{"formula": "orthorhombic GeSi7", "sg": "Amm2, orthorhombic", "case": "+1% axial strain along [001] at fixed cross-section", "xc": "DFT (PBEsol)", "lowest ω_opt(Γ) (< 0 if imaginary) [cm^-1]": 84.04}
{"formula": "MgNiCr4O8", "sg": "F-43m", "xc": "PET-OMat-S (machine-learned potential)", "lowest ω_opt(Γ) (< 0 if imaginary) [cm^-1]": 191.8}
{"formula": "alpha-germanium telluride", "case": "biaxial ε∥ = -2.4%, (0001) plane", "xc": "MACE-MPA-0 (machine-learned potential)", "lowest ω_opt(Γ) (< 0 if imaginary) [cm^-1]": 126.2}
{"formula": "SiC", "sg": "P63/mmc", "case": "at 4 GPa", "xc": "r2SCAN+rVV10", "lowest ω_opt(Γ) (< 0 if imaginary) [cm^-1]": 31.80}
{"formula": "rhombohedral CaBa3O8", "sg": "R-3, rhombohedral", "xc": "SevenNet-l3i5 (machine-learned potential)", "lowest ω_opt(Γ) (< 0 if imaginary) [cm^-1]": 57.48}
{"formula": "rhombohedral Zn2STe", "sg": "R3m, rhombohedral", "case": "biaxial ε∥ = +1.6%, (0001) plane", "xc": "PET-OMAD-S (machine-learned potential)", "lowest ω_opt(Γ) (< 0 if imaginary) [cm^-1]": 50.92}
{"formula": "cubic Ni3Pd", "sg": "Fm-3m, cubic", "xc": "MACE-MPA-0 (machine-learned potential)", "lowest ω_opt(Γ) (< 0 if imaginary) [cm^-1]": 157.1}
{"formula": "NiCuAl2", "sg": "R3m", "xc": "EAM (force field)", "remark": "doubtful: it relaxed to a cell whose proportions differ from the given one's by over 8%", "lowest ω_opt(Γ) (< 0 if imaginary) [cm^-1]": 83.60}
{"formula": "trigonal Ga2AlP2Sb", "sg": "P3m1, trigonal", "xc": "MACE-MPA-0 (machine-learned potential)", "lowest ω_opt(Γ) (< 0 if imaginary) [cm^-1]": 54.78}
{"formula": "nickeline (NiAs)", "sg": "P63/mmc", "case": "+2% biaxial strain in the (10-10) plane, other dimensions held", "xc": "PET-OMat-S (machine-learned potential)", "lowest ω_opt(Γ) (< 0 if imaginary) [cm^-1]": 103.1}
{"formula": "IrPtNi2Si4", "sg": "Pm", "xc": "MACE-MPA-0 (machine-learned potential)", "lowest ω_opt(Γ) (< 0 if imaginary) [cm^-1]": 78.62}
{"formula": "trigonal YAlN2", "sg": "P3m1, trigonal", "xc": "DFT (PBEsol)", "lowest ω_opt(Γ) (< 0 if imaginary) [cm^-1]": 169.9, "relative permittivity εr (electronic contribution, averaged over directions)": 6.255, "orientationally averaged refractive index in the long-wavelength limit": 2.501, "Δn (ne − no)": -0.135}
{"formula": "CdI2-type magnesium bromide", "case": "biaxial ε∥ = +0.5%, (0001) plane", "xc": "DFT-LDA", "remark": "doubtful", "lowest ω_opt(Γ) (< 0 if imaginary) [cm^-1]": 101.5}
{"formula": "rhombohedral FePd (iron palladium)", "sg": "R-3m, rhombohedral", "xc": "DFT (PBE)", "lowest ω_opt(Γ) (< 0 if imaginary) [cm^-1]": 110.5}
{"formula": "WO3", "sg": "Pm-3m", "case": "+3% biaxial strain in the (001) plane, other dimensions held", "xc": "PET-OMat-S (machine-learned potential)", "lowest ω_opt(Γ) (< 0 if imaginary) [cm^-1]": -230.8}
{"formula": "cubic perovskite potassium magnesium fluoride", "sg": "Pm-3m, cubic", "case": "biaxial ε∥ = +0.5%, (110) plane", "xc": "RPBE", "lowest ω_opt(Γ) (< 0 if imaginary) [cm^-1]": 126.7}